## H-covered Si(001)-2×1, band of the wag of SiH2 bonded to two Si (one mode per cell) at the reacting site before the step H* + H* → H2(g) (with one atom from each of two neighbouring top atoms that aren't dimerised (SiH-H and GeH-H); each site atom also has an outer H), 2.4 nm² cell
PBEsol results
remark: not checked against measurements; rough, from few k-points
infrared intensity (per cell, summed over both in-plane directions): 930 km/mol

## α-cristobalite SiO2(101) surface with 4.9 single silanol groups per nm², band of the antisymmetric Mo-Cl stretch of Cl bonded to Mo (one mode per cell) at the reacting site before the step O-MoCl4* + H2O → O-MoCl3(OH)* + HCl (earlier: MoCl5 binds at O-H and loses Cl as HCl), 1.6 nm² supercell
rev-vdW-DF2 results
remark: not checked against measurements; less sure, as it couples to atoms that were held
infrared intensity (per cell, field normal to the surface): 1.4 km/mol